Within r2SCAN, CaMgAu6 (space group Pmm2) is found to have an electrons per atom (filled shells, Au 5d) of 9.8 and a band centre from the Fermi level (filled shells, Au 5d) of -4.50 eV.

Within r2SCAN, Hf<sub>2</sub>In<sub>3</sub> (space group No. 43) is found to have an electrons per atom (filled shells, Hf 5d) of 3.1, a band centre from the Fermi level (filled shells, Hf 5d) of -1.77 eV, an electrons per atom (filled shells, In 5s) of 1.0, a band centre from the Fermi level (filled shells, In 5s) of -6.00 eV, an electrons per atom (filled shells, In 5p) of 2.2 and a band centre from the Fermi level (filled shells, In 5p) of -3.27 eV.

CaYMg<sub>2</sub> (space group No. 123) was studied in r2SCAN, where its electrons per atom (filled shells, Y 4d) equals 2.6 and its band centre from the Fermi level (filled shells, Y 4d) equals -1.07 eV.

Within r2SCAN, Nb (space group No. 2) is found to have an electrons per atom (filled shells, Nb 4d) of 4.2 and a band centre from the Fermi level (filled shells, Nb 4d) of -1.87 eV.

V<sub>3</sub>Sb<sub>2</sub>S<sub>6</sub> (space group No. 193) was studied in r2SCAN, where its electrons per atom (filled shells, S 3p) equals 4.5 and its band centre from the Fermi level (filled shells, S 3p) equals -3.86 eV.

Within r2SCAN+rVV10, InSnSe<sub>3</sub> (space group No. 162) is found to have an electrons per atom (filled shells, In 5s) of 1.0, a band centre from the valence band top (filled shells, In 5s) of -5.68 eV, an electrons per atom (filled shells, In 5p) of 1.6, an electrons per atom (filled shells, Sn 5s) of 1.3, a band centre from the valence band top (filled shells, Sn 5s) of -7.74 eV and an electrons per atom (filled shells, Sn 5p) of 2.2.

W<sub>3</sub>Cr (space group No. 225) was studied in r2SCAN, where its electrons per atom (filled shells, W 5d) equals 4.9, its band centre from the Fermi level (filled shells, W 5d) equals -3.18 eV, its electrons per atom (filled shells, Cr 3d) equals 5.1 and its band centre from the Fermi level (filled shells, Cr 3d) equals -2.28 eV.

Y<sub>2</sub>MnFe<sub>2</sub> (space group No. 59) was studied in r2SCAN, where its electrons per atom (filled shells, Y 4d) equals 2.2, its band centre from the Fermi level (filled shells, Y 4d) equals -1.78 eV, its electrons per atom (filled shells, Mn 3d) equals 5.6, its band centre from the Fermi level (filled shells, Mn 3d) equals -2.84 eV, its electrons per atom (filled shells, Fe 3d) equals 6.8 and its band centre from the Fermi level (filled shells, Fe 3d) equals -2.31 eV.

Ti<sub>4</sub>AlC<sub>2</sub>Bi (space group No. 187) was studied in r2SCAN, where its electrons per atom (filled shells, Bi 6s) equals 1.7, its band centre from the Fermi level (filled shells, Bi 6s) equals -12.12 eV and its electrons per atom (filled shells, Bi 6p) equals 3.5.

Cs<sub>2</sub>PtICl<sub>3</sub> (space group No. 38) was studied in r2SCAN+rVV10, where its electrons per atom (filled shells, Cl 3p) equals 5.5 and its band centre from the valence band top (filled shells, Cl 3p) equals -2.86 eV.

KS<sub>2</sub>AtO<sub>8</sub> (space group No. 12) was studied in r2SCAN, where its electrons per atom (filled shells, K 3p) equals 6.0, its band centre from the valence band top (filled shells, K 3p) equals -10.94 eV, its electrons per atom (filled shells, S 3p) equals 1.2, its band centre from the valence band top (filled shells, S 3p) equals -6.30 eV, its electrons per atom (filled shells, At 6p) equals 3.2 and its band centre from the valence band top (filled shells, At 6p) equals -2.73 eV.

Ba3Cr2NbO9 (space group P-3m1) was studied in r2SCAN+U, where its electrons per atom (filled shells, O 2p) equals 5.1 and its band centre from the Fermi level (filled shells, O 2p) equals -2.84 eV.